According to HSE06, C12H8N6O2S2 in P-1 has a calculated least direct gap of 1.45 eV and a calculated band gap with spin-orbit coupling of 1.43 eV.
At the r2SCAN level, ordered ZrZnGa0.5Al0.5 in P-6m2, no. 187 shows an electrons per atom (filled shells, Ga 4p) of 2.9, a band centre from the Fermi level (filled shells, Ga 4p) of -2.87 eV, an electrons per atom (filled shells, Al 3p) of 2.8 and a band centre from the Fermi level (filled shells, Al 3p) of -2.73 eV.
At the r²SCAN + SOC level, Mn2CoSi in I4/mmm, no. 139 shows a spin magnetisation of 0.76 T.
According to r2SCAN, Sr2Pt4ZnSn3 in P-4m2, no. 115 has a mean Bader charge (Sr) of 1.46 e, a mean Bader charge (Pt) of -1.23 e, a mean Bader charge (Zn) of 0.38 e and a mean Bader charge (Sn) of 0.55 e.